Calculated properties

| Formula | Space group | System | Method | Remark | Result |
|---|---|---|---|---|---|
| gaseous AlH(CH3N(CH3)NH)(CH3) | - | - | ωB97X-D3(BJ) | - | molecular dipole moment 2.94 D |
| Co2Si | Pnma | randomly placed Co vacancies, 12.0 per 100 lattice sites, or 18% of the Co sites, begun with parallel moments | PBEsol | a cell changed shape, which a film might not allow | typical nearest-neighbour Si–Si separation 2.90 angstrom; typical distance d(Si–Co) to the closest Co atom 2.24 angstrom; typical nearest-neighbour Co–Co separation 2.42 angstrom |
| rutile SnO2 | P42/mnm | Sb on Sn's site next to a vacancy of Sn, charge -2, spin 1/2, about C1 symmetry, nucleus: O with 2 Sn at 2.06 to 2.09 Å, with the most spin | HSE06 | not fully relaxed | net p-electron spin within the atom's projector augmented-wave sphere 0.723 electrons |
| pristine Rh(111) | - | band of the in-plane vibration of H bonded to three Rh (the higher in wavenumber of 2 such; one mode per cell) at the reacting site before the step Cl* + H* → HCl (earlier: HCl dissociates at a bond to H), simulation cell of 1.0 nm² | r²SCAN+rVV10 | such values missed their lab check in r2SCAN+rVV10 | harmonic vibrational wavenumber ν̃ 804 cm-1; harmonic wavenumber with deuterium substituted for hydrogen 569 cm-1 |
| amorphous In-Ga-Zn-O (In:Ga:Zn = 2:1:2) | - | O atom (bonded to 2 In and 1 Ga; to 3 In and 1 Ga without the defect; 2.69 Å from the defect) at an O vacancy holding one H (charge -1; as H on metal; the missing O was bonded to 2 In and 1 Ga; nearest metals Ga at 1.6 Å, In at 1.6 Å, In at 2.8 Å, Ga at 3.2 Å and Zn at 3.5 Å) | LAK on r²SCAN geometries | such values missed their lab check; a learned potential made the glass; it may ionize in a larger cell; metals trap two of the electrons, and in HSE06 such forms are almost never as stable as charge +1 | ¹⁷O quadrupole coupling constant (C_Q) 3.80 MHz |
| tetragonal titanium tantalum nitride TiTaN2 | I41/amd, No. 141 | Nb substituting for Ti, atomically ordered alloy | RPBE on r²SCAN geometries | not checked against measurements | solution energy of Nb relative to bulk Nb and bulk Ti 1.67 eV |
| monoclinic HfO2 | P21/c | Si on Hf's site next to Si on Hf's site, charge +1, C1 symmetry, local vibrational mode: the highest of 2, mainly a stretch of O-Si | HSE06 at r²SCAN's lattice | its lab check passed, but had no case like this | harmonic wavenumber for a supercell of 96 lattice sites with single-k-point sampling 944 cm-1 |
| C(ads) on Ir(100) | - | - | RPBE//rev-vdW-DF2 | the same calculation in rev-vdW-DF2 missed its lab check | energy of formation from CH4(g) and H2(g) 1.21 eV |
| monoclinic zirconium(IV) oxide | - | C interstitial defect, total spin moment of 1 μB in the -3 charge state and 0 μB in the -4 charge state, with a metastable structure in the -4 charge state | DD-r²SCAN + one-dimensional multiphonon theory with HSE06 coupling | one charge is never the lowest (negative U); the same atoms are lower as another defect; the repulsion is overstated; such values missed their lab check badly, and real capture can be far faster | σn (direct multiphonon, 300 K, q = -3) 1.8e-19 cm² |
| amorphous In-Ga-Zn-O (In:Ga:Zn = 5:1:6) | - | O atom (bonded to 2 In and 1 Ga; 3.83 Å from the defect) at an O vacancy holding one H (charge -1; as H on metal; the missing O was bonded to 2 In and 2 Zn; nearest metals Zn at 2.0 Å, In at 2.0 Å, Zn at 2.2 Å, In at 2.4 Å and Zn at 3.1 Å) | LAK on r²SCAN geometries | such values missed their lab check; a learned potential made the glass; it may ionize in a larger cell; metals trap two of the electrons, and in HSE06 such forms are almost never as stable as charge +1 | ¹⁷O quadrupole coupling constant (C_Q) 4.30 MHz |
| Ga diffusion along the (10-12)[1-210] symmetric tilt grain boundary in hcp Ru | - | - | r2SCAN | this method missed its lab check; may depend on the cell's width | activation energy difference relative to bulk diffusion, along the easiest direction -1.15 eV; Qgb,min − Q_bulk + E_seg -1.79 eV |
| transition state 3 in the aqueous-phase Ta–O scission of the Ta2O5 model cluster TaO(OH)2-OTaO(OH)2 by H3PO4 | - | 6 further explicit waters, etchant at 1 mol/L, a path on which the metal first binds the new group; at this point: H transfer | ωB97M-V/SMD//B3LYP-D4 | - | bond order (Wiberg) of the Ta–O linkage to the departing fragment 0.34; IAO net charge q(Ta) of the central atom 2.00 e; IAO-derived partial atomic charge on the O being displaced -0.74 e |
| adsorbate-free (100) surface of Si0.5Ge0.5 with p(2×2)-ordered tilted dimers | - | Si atom (in SiH3; bonded to 3 H, and to Si of the surface) of reacted Si2H6 (split into SiH3 (on Si) and SiH3 (on Ge)), areal coverage of 0.82 per square nanometer | PBEsol ΔSCF on r²SCAN+rVV10 geometries | its lab check passed, but had no case like this; one random arrangement of the alloy; other products may be lower | Si 2p3/2 binding energy (referenced to the vacuum level of the adsorbate-free surface, calibrated to one measured line) 104.77 eV; Si 2p3/2 binding energy shift relative to the substrate peak 0.48 eV |
| amorphous In-Ga-Zn-O (In:Ga:Zn = 2:3:1) | - | O atom (bonded to 1 In and 2 Ga; 2.85 Å from the defect) at interstitial H (charge -1; as a hydroxyl; nearest metals Ga at 2.4 Å, Ga at 2.8 Å, Zn at 2.8 Å, In at 2.9 Å and In at 3.1 Å) | r2SCAN | such values missed their lab check; a learned potential made the glass; it may ionize in a larger cell; metals trap two of the electrons, and in HSE06 such forms are almost never as stable as charge +1; includes a lasting rearrangement of the glass | ¹⁷O quadrupole coupling constant (C_Q) 5.49 MHz; electric field gradient asymmetry parameter 0.39 |
| B-Nb2O5 | C2/c | Fe on Nb's site | r2SCAN | this charge state isn't settled | iron Bader net charge at a total defect charge of +7 1.91 e; iron Bader net charge at a total defect charge of +6 1.93 e; iron Bader net charge at a total defect charge of +3 1.95 e; iron Bader net charge at a total defect charge of 0 1.98 e; iron Bader net charge at a total defect charge of -2 1.92 e; iron Bader net charge at a total defect charge of -3 1.68 e |
| cubic BN (boron nitride) | F-43m, No. 216 | pair made of S substituting for N and C substituting for N, charge +1, spin 1/2, about Cs symmetry, nucleus: B with 3 N at 1.54 to 1.55 Å and 1 C at 1.70 Å, 1.7 Å from the atom with the most spin | HSE06 | in a test radical the isotropic part was over 25% off the all-electron value | boron-11 hyperfine tensor eigenvalue closest to zero 9.15 MHz; intermediate-magnitude principal value of A(¹¹B) 9.20 MHz; largest-magnitude principal value of the ¹¹B hyperfine tensor 52.6 MHz; core-polarization contribution to the ¹¹B isotropic hyperfine coupling constant -14.7 MHz |
| amorphous form of Ga2O3 | - | Ga atom (bonded to 5 O; to 4 O without the defect; 3.79 Å from the defect) at an O vacancy with one H 3.0 Å away (charge -1; as H on metal; the missing O was bonded to 3 Ga; the metals nearest to the vacant site are Ga at 1.5 Å, Ga at 1.8 Å, Ga at 2.3 Å, Ga at 3.2 Å and Ga at 3.5 Å) | r2SCAN | such values missed their lab check; a learned potential made the glass; metals trap two of the electrons | ⁷¹Ga QCC (C_Q) 16.3 MHz; electric field gradient asymmetry parameter 0.86 |
| cubic BAs | F-43m | interstitial K, in the lowest form on its migration path | HSE06 | not checked against measurements | diagonal component of the isotropic elastic dipole tensor, P11 = P22 = P33 (charge state +1, EF at VBM, positive for lattice expansion) 27.7 eV |
| gaseous Ga(OH)(Me-amd)2 | - | name: bis(N,N'-dimethylacetamidinato)(hydroxo)gallium | G0W0@ωB97X-D3(BJ)//ωB97X-D3(BJ) | - | negative of the energy of occupied level 1 relative to vacuum, counted from the highest, degenerate levels grouped 7.8 eV |
| the aqueous equilibrium [Sn(C2H4NO2)(H2O)2]⁺ ⇌ [Sn(C2H4NO2)(OH)(H2O)] + H⁺ | - | ligand, in any protonation state: glycinate | DLPNO-CCSD(T)/CBS//B3LYP-D4 plus ωB97M-V/SMD solvation with no outer waters and a literature proton hydration energy | the same calculation in ωB97M-V/SMD missed its lab check; the method's mean absolute error on like measurements is 4.4 log units | acid ionization constant (pK_a) at 25 °C 2.5 |
| amorphous In-Ga-Zn-O (In:Ga:Zn = 1:4:1) | - | O atom (neighbours Ga at 1.81 Å (which has 4 O), Ga at 1.94 Å (6 O), Ga at 1.98 Å (5 O)), pristine, quenched model 1, 1 eV broadening, energies calibrated against the measured ZnO peak | LAK with a full core hole on r²SCAN geometries | not checked against measurements; a learned potential made the glass | O K-edge XAS peak cross-section (1st of 3 peaks) 1.05 Mb; σ_abs at O K-edge peak 2 of 3 0.85 Mb; O K-edge absorption cross section at the 3rd of 3 peaks 0.70 Mb |
| Ca single atom + V_Se(top) in free-standing InSe monolayer | - | - | HSE06+rVV10 on r²SCAN+rVV10 geometries | the same calculation in r2SCAN+rVV10 missed its lab check | ΔETS for atom permeation, referenced to the gas-phase atom -1.43 eV; saddle-point energy for permeation through the sheet, relative to an adatom on the pristine sheet -0.31 eV |
| the reaction ZrCp2Cl2* + SiI3* → ZrCp2Cl* + SiClI3* on Si-terminated ZrSi2(021) (axes c < a < b) | - | - | rev-vdW-DF2 | this method missed its lab check; close to its periodic image, so may depend on the cell's size; only an estimate, as no saddle converged; the top lies below the separated reactants or products | Ea relative to separately adsorbed reactants 0.59 eV |
| MgO (magnesium monoxide) | - | pair made of Na substituting for Mg and Li substituting for Mg, charge -1, spin 1/2, about Cs symmetry, nucleus: O with 5 Mg at 2.07 to 2.10 Å and 1 Li at 2.14 Å, 3.07 Å from the atom with the most spin, mean of 2 alike | HSE06 | HSE06, which gave the structure, may spread the hole too far | isotropic hyperfine interaction with the oxygen-17 nucleus -1.64 MHz; anisotropic ¹⁷O hyperfine coupling constant b (A∥ = a + 2b) -3.72 MHz; oxygen-17 quadrupole coupling constant (QCC) -0.63 MHz; asymmetry parameter η 0.42; integrated spin magnetization in the atom's Voronoi volume 0.020 electrons; net p-electron spin within the atom's projector augmented-wave sphere 0.018 electrons |
| a C vacancy near the interface of SiO2 on 4H-SiC(1-100) | - | 2.0 Å into the 4H-SiC from interface 1, at a site bonded to 4 Si | HISS | one site in one model; a metastable level in HSE06; the same calculation in HSE06 missed its lab check | (0/-1) charge transition level above the VBM of 4H-SiC 3.28 eV; (-1/-2) charge transition level above the VBM of 4H-SiC 3.26 eV |
| amorphous ternary oxide containing indium and zinc in a mole ratio of 2 to 1 | - | In atom (bonded to 6 O; 3.87 Å from the defect) at an O vacancy holding one H (charge -1; as H on metal; the missing O was bonded to 3 In; nearest metals In at 1.7 Å, In at 1.9 Å, In at 2.2 Å, In at 3.3 Å and In at 3.7 Å) | r2SCAN | not checked against measurements; a learned potential made the glass; it may ionize in a larger cell; metals trap two of the electrons, and in HSE06 such forms are almost never as stable as charge +1; without the cell's charged background, about 0.2 eV higher per unit of positive charge; with the core hole its sign may differ | initial-state In 1s core-level binding energy shift relative to the In average in the defect-free film -0.03 eV; ΔEB(In 1s, initial state) with respect to the same site in the defect-free cell 0.28 eV |
| N replacing O, plus added H, near the interface of an amorphous HfO2 layer on amorphous In3GaZn2O8 | - | 0.5 Å into the a-In3GaZn2O8 from interface 1 | TASK | one site in one model; one charge is only metastable; the glass itself may hold the carrier; the passivant doesn't stay bonded at the defect; the same calculation in HSE06 missed its lab check | +1/0 CTL referenced to the VBM of amorphous In3GaZn2O8 -0.54 eV |
| H-covered 3C-SiC(001)-2×1 | - | reaction SiH3(g) + H* → SiH4(g) (abstraction by a radical) at a surface Si atom, 1.52 nm² cell | r²SCAN+rVV10 | not checked against measurements | reactant adsorption energy (negative if bound) -0.25 eV; energy of the separated products relative to the separated reactants -0.27 eV; pre-desorption reaction energy, from separated reactants to adsorbed products -0.39 eV; product desorption energy 0.12 eV |
| NH2 adsorbed on GaN(0001), with three F for every four top Ga atoms | - | coverage 0.95 per nm², intact | r²SCAN+rVV10 | the slab has an unscreened polarization field; a bond of the surface opens | substrate deformation energy E_def,sub 0.52 eV; energy cost of distorting the adsorbate from its free geometry to its adsorbed geometry 0.12 eV; interaction term of the adsorption energy, with adsorbate and surface in their deformed geometries -2.74 eV; nonlocal dispersion component of E_ads -0.13 eV; adsorption-induced change in zero-point energy 0.15 eV; maximum adsorbate vibrational wavenumber (harmonic approximation) 3525 cm-1 |
| bare (110)-oriented NiAl surface | - | ordered monolayer of the phosphonic acid C10H6F17O3P (R-PO(OH)2 → RPO3H* + ½ H2, R = 1H,1H,2H,2H-perfluorodecyl), 1-molecule cell, 2.89 molecules/nm² | r²SCAN+rVV10 on rev-vdW-DF2 geometries | not checked against measurements | average reaction energy per adsorbate (uncoated surface and gas as reference, negative = favourable) -3.14 eV; bare-substrate work function 4.88 eV |
| reaction Hf(MeCp)2(NH)* + H* → Hf(MeCp)(NH)* + MeCpH* on Hf/N-terminated HfN(100) | - | MeCpH: 1-methylcyclopentadiene | harmonic transition-state theory on rev-vdW-DF2 | this method missed its lab check on barriers; the barrier may be far too high, as the path may not begin at the reactant's lowest pose; only an estimate, as no saddle converged | log10(k_rev/s⁻¹) at 300 °C, per site at unit coverages 4.8 |
| Al2O3 (amorphous, bare surface) | - | intact adsorbed PH3, areal coverage of 0.90 per square nanometer | r²SCAN on r²SCAN+rVV10 geometries | one small patch, and a learned potential made the glass | change in the vacuum energy level from the adsorbate-free to the adsorbate-covered surface -0.90 eV |